| Compound | Symmetry | Case | Functional | Surface energy [J/m2] |
|---|---|---|---|---|
| LiCd2InTe4 | I-42m | (102) surface | r²SCAN+rVV10 | 0.41 |
| Al2C3Th2 | Pnnm, orthorhombic | (031) surface | DFT (r2SCAN) | 1.21 |
| Fe4GdO12Y3 | Pm, monoclinic | (001) surface | DFT (r2SCAN) | 1.31 |
| Ca2CdO3 | Cmcm, orthorhombic | (001) surface | DFT (r2SCAN) | 0.67 |
| titanium silicon carbide | P6_3/mmc, hexagonal | (10-12) surface | DFT (r2SCAN) | 2.39 |
| As3Ca3Ga | Pnma, orthorhombic | (101) surface | DFT (r2SCAN) | 0.67 |
| HfTeSe | P21/m | (001) surface | r²SCAN+D4 | 0.11 |
| GaGe24Sc4V23 | C2, monoclinic | (001) surface | DFT (r2SCAN) | 1.74 |
| orthorhombic perovskite praseodymium gallate | - | (121) surface | DFT (r2SCAN) | 1.29 |
| LaSi3Ta | P6_3/mmc, hexagonal | (11-20) surface | DFT (r2SCAN) | 1.55 |
| GdMn3O12V4 | Im-3, cubic | (211) surface | r²SCAN+rVV10 | 1.66 |
| Pd4Zr3 | R-3, rhombohedral | (3-2-12) surface | r²SCAN+rVV10 | 1.91 |